ordered YPt<sub>5</sub>Al<sub>1.5</sub>Ga<sub>0.5</sub> [Amm2] / SOGGA11 (remark: doubtful: it includes the strain energy of another functional's geometry) / formation energy referenced to the I4/mmm phases of YPt<sub>5</sub>Al<sub>2</sub> and YPt<sub>5</sub>Ga<sub>2</sub>: 0.794 meV/atom